Hf2O6Sn (space group No. 5) was studied in PBEsol, where its avg. NN distance at the Hf site (4 neighbors) equals 1.937 Å.
Hf3N8Si3 (space group No. 5) was studied in PBEsol, where its avg. NN distance at the Hf site (4 neighbors) equals 2.076 Å.
Within PBE, C6HfSi5 (space group No. 6) is found to have an avg. NN distance at the Hf site (4 neighbors) of 2.108 Å.
Within PBE, GeHfN8Si4 (space group No. 6) is found to have an avg. NN distance at the Hf site (4 neighbors) of 2.000 Å.
Within PBEsol, GeHfO4 (space group P21/m) is found to have an avg. NN distance at the Hf site (4 neighbors) of 1.976 Å.
Within PBE, GeHfO7Y2 (space group No. 8) is found to have an avg. NN distance at the Hf site (4 neighbors) of 1.976 Å.
Within PBE, HfN8Si5 (space group No. 6) is found to have an avg. NN distance at the Hf site (4 neighbors) of 1.985 Å.
Ge3Hf3N8 (space group No. 6) was studied in PBEsol, where its avg. NN distance at the Hf site (4 neighbors) equals 2.031 Å.